Simulation summary

O vacancy binding two H atoms in amorphous In-Ga-Zn-O (In:Ga:Zn = 1:1:2), mean across sites by DD-PBE0 + transition-state theory with r2SCAN prefactors (remark: a learned potential made the glass; not checked against measurements; in r2SCAN it would probably ionise first at some sites) -> log10 of the lowest-barrier hop rate per second, two H on metals → H2, charge 0, 100 °C -3.4, log10 of the lowest-barrier hop rate per second, two H on metals → H2, charge 0, 250 °C 1.4, log10 of the lowest-barrier hop rate per second, two H on metals → H2, charge 0, 400 °C 4.1
single H2 molecule in an interstitial position in amorphous 2:1 Ga-Zn oxide, sites beside voids, averaged by HSE06 (relaxed in HSE06) + transition-state theory with r2SCAN prefactors (remark: a learned potential made the glass; not checked against measurements) -> log10 of the lowest-barrier reaction rate (per second) from H2 to metal-bound H and hydroxyl at 100 °C in charge state 0 2.1, log10 of the lowest-barrier reaction rate (per second) from H2 to metal-bound H and hydroxyl at 250 °C in charge state 0 4.8, log10 of the lowest-barrier reaction rate (per second) from H2 to metal-bound H and hydroxyl at 400 °C in charge state 0 6.3
single H2 molecule in an interstitial position in amorphous 1:5 Ga-Zn oxide, sites beside voids, averaged by HSE06 + transition-state theory with r2SCAN prefactors (remark: a learned potential made the glass; not checked against measurements) -> log10 rate of the lowest-barrier H2 diffusion hop, in s⁻¹, charge state 0, T = 100 °C 1.1, log10 rate of the lowest-barrier H2 diffusion hop, in s⁻¹, charge state 0, T = 250 °C 4.3, log10 rate of the lowest-barrier H2 diffusion hop, in s⁻¹, charge state 0, T = 400 °C 6.1
single H2 molecule in an interstitial position in amorphous 1:1 In-Zn oxide, sites beside voids, averaged by r2SCAN + transition-state theory (remark: a learned potential made the glass; not checked against measurements) -> log10 rate of the lowest-barrier H2 diffusion hop, in s⁻¹, charge state 0, T = 100 °C -3.3, log10 rate of the lowest-barrier H2 diffusion hop, in s⁻¹, charge state 0, T = 250 °C 1.1, log10 rate of the lowest-barrier H2 diffusion hop, in s⁻¹, charge state 0, T = 400 °C 3.6
O vacancy binding two H atoms in amorphous In-Ga-Zn-O (In:Ga:Zn = 4:2:3), mean across sites by HSE06 + transition-state theory with r2SCAN prefactors (remark: a learned potential made the glass; not checked against measurements; in r2SCAN it would probably ionise first at some sites; a larger cell would probably lower r2SCAN's barrier at most sites) -> log10 of the lowest-barrier hop rate per second, two H on metals → H2, charge 0, 100 °C -5.4, log10 of the lowest-barrier hop rate per second, two H on metals → H2, charge 0, 250 °C 0.0, log10 of the lowest-barrier hop rate per second, two H on metals → H2, charge 0, 400 °C 3.1
interstitial H2 molecule in amorphous In-Ga-Zn oxide (In:Ga:Zn = 10:1:1), sites beside voids, averaged by HSE06 + transition-state theory with r2SCAN prefactors (remark: a learned potential made the glass; not checked against measurements) -> log10 of the lowest-barrier reaction rate (per second) from H2 to metal-bound H and hydroxyl at 100 °C in charge state 0 7.1, log10 of the lowest-barrier reaction rate (per second) from H2 to metal-bound H and hydroxyl at 250 °C in charge state 0 8.5, log10 of the lowest-barrier reaction rate (per second) from H2 to metal-bound H and hydroxyl at 400 °C in charge state 0 9.3
an O vacancy holding two H in amorphous In-Ga-Zn oxide (In:Ga:Zn = 3:2:1), mean over sites by HSE06 (relaxed in HSE06) + transition-state theory with r2SCAN prefactors (remark: a learned potential made the glass; not checked against measurements; in r2SCAN it would probably ionise first at some sites; a larger cell would probably lower r2SCAN's barrier at some sites) -> log10 of the lowest-barrier hop rate per second, two H on metals → H2, charge 0, 100 °C -4.7, log10 of the lowest-barrier hop rate per second, two H on metals → H2, charge 0, 250 °C 0.3, log10 of the lowest-barrier hop rate per second, two H on metals → H2, charge 0, 400 °C 3.1
O vacancy filled by one H in amorphous In-Ga-Zn oxide, In:Ga:Zn atomic ratio 1:3:2, mean across sites by DD-PBE0 + transition-state theory with r2SCAN prefactors (remark: a learned potential made the glass; not checked against measurements) -> log10 rate constant (s⁻¹) at 100 °C for M–H → M′–H transfer over the lowest barrier, q = +1 -10.0, log10 rate constant (s⁻¹) at 250 °C for M–H → M′–H transfer over the lowest barrier, q = +1 -3.3, log10 rate constant (s⁻¹) at 400 °C for M–H → M′–H transfer over the lowest barrier, q = +1 0.5
oxygen vacancy (V_O) in amorphous indium zinc oxide with In:Zn = 1:3, mean across sites by HSE06 + transition-state theory with r2SCAN prefactors (remark: a learned potential made the glass; not checked against measurements) -> lg(k/s⁻¹) of lowest-barrier vacancy hopping at 100 °C in charge state +2 5.4, lg(k/s⁻¹) of lowest-barrier vacancy hopping at 250 °C in charge state +2 7.6, lg(k/s⁻¹) of lowest-barrier vacancy hopping at 400 °C in charge state +2 8.8
O-vacancy defect in amorphous InGaZnO4, mean across sites by DD-PBE0 + transition-state theory with r2SCAN prefactors (remark: a learned potential made the glass; not checked against measurements) -> lg(k/s⁻¹) of lowest-barrier vacancy hopping at 100 °C in charge state +2 4.2, lg(k/s⁻¹) of lowest-barrier vacancy hopping at 250 °C in charge state +2 6.8, lg(k/s⁻¹) of lowest-barrier vacancy hopping at 400 °C in charge state +2 8.2
O vacancy binding two H atoms in amorphous Ga-Zn-O (Ga:Zn = 1:2), mean across sites by r2SCAN + transition-state theory (remark: a learned potential made the glass; not checked against measurements) -> log10 of the per-second rate, lowest barrier, for 2 M–H → M–H + hydroxyl at charge 0 and 100 °C -5.2, log10 of the per-second rate, lowest barrier, for 2 M–H → M–H + hydroxyl at charge 0 and 250 °C 0.0, log10 of the per-second rate, lowest barrier, for 2 M–H → M–H + hydroxyl at charge 0 and 400 °C 2.9
an interstitial H2 molecule in amorphous In-Ga-Zn oxide (In:Ga:Zn = 1:3:6), mean over sites beside voids by r2SCAN + transition-state theory (remark: a learned potential made the glass; not checked against measurements) -> log10 rate of the lowest-barrier H2 diffusion hop, in s⁻¹, charge state 0, T = 100 °C -1.2, log10 rate of the lowest-barrier H2 diffusion hop, in s⁻¹, charge state 0, T = 250 °C 2.6, log10 rate of the lowest-barrier H2 diffusion hop, in s⁻¹, charge state 0, T = 400 °C 4.7
an O vacancy holding two H in amorphous In-Ga-Zn oxide (In:Ga:Zn = 1:2:1), mean over sites by HSE06 + transition-state theory with r2SCAN prefactors (remark: a learned potential made the glass; not checked against measurements) -> log10 of the per-second rate, lowest barrier, for 2 M–H → M–H + hydroxyl at charge 0 and 100 °C -1.6, log10 of the per-second rate, lowest barrier, for 2 M–H → M–H + hydroxyl at charge 0 and 250 °C 2.5, log10 of the per-second rate, lowest barrier, for 2 M–H → M–H + hydroxyl at charge 0 and 400 °C 4.8
hydrogen interstitial (H_i) in amorphous Ga2O3, mean across sites by DD-PBE0 + transition-state theory with r2SCAN prefactors (remark: a learned potential made the glass; not checked against measurements; in r2SCAN it would probably ionise first at some sites) -> log10 rate constant (s⁻¹) at 100 °C for M–H → M′–H transfer over the lowest barrier, q = -1 1.0, log10 rate constant (s⁻¹) at 250 °C for M–H → M′–H transfer over the lowest barrier, q = -1 4.5, log10 rate constant (s⁻¹) at 400 °C for M–H → M′–H transfer over the lowest barrier, q = -1 6.4
H interstitial in 2:3:1 (In:Ga:Zn) amorphous In-Ga-Zn oxide, mean across sites by HSE06 (relaxed in HSE06) + transition-state theory with r2SCAN prefactors (remark: a learned potential made the glass; not checked against measurements; only 13 of 32 sites gave a value; in r2SCAN it would probably ionise first at some sites; a larger cell would probably lower r2SCAN's barrier at some sites) -> log10 k_hop(100 °C) in s⁻¹, minimum-Ea transfer of H from a metal cation to a lattice oxygen giving OH, charge state -1 -1.0, log10 k_hop(250 °C) in s⁻¹, minimum-Ea transfer of H from a metal cation to a lattice oxygen giving OH, charge state -1 3.1, log10 k_hop(400 °C) in s⁻¹, minimum-Ea transfer of H from a metal cation to a lattice oxygen giving OH, charge state -1 5.4
interstitial H in amorphous In-Ga-Zn oxide (In:Ga:Zn = 1:1:4), mean over sites by DD-PBE0 + transition-state theory with r2SCAN prefactors (remark: a learned potential made the glass; not checked against measurements) -> base-10 logarithm of the transition-state-theory rate (per second) of the lowest-barrier proton migration step to another O, q = +1, 100 °C 5.6, base-10 logarithm of the transition-state-theory rate (per second) of the lowest-barrier proton migration step to another O, q = +1, 250 °C 7.8, base-10 logarithm of the transition-state-theory rate (per second) of the lowest-barrier proton migration step to another O, q = +1, 400 °C 9.0